Computed values

Task: estimate the r2SCAN result for Si in fcc Ir (at the Σ3 (112)[1-10] STGB) (1.38 solute atoms per nm²) (remark: this method missed its lab check).
Answer: segregation energy from its most stable site in bulk Ir (negative if bound) (most stable site) -0.50 eV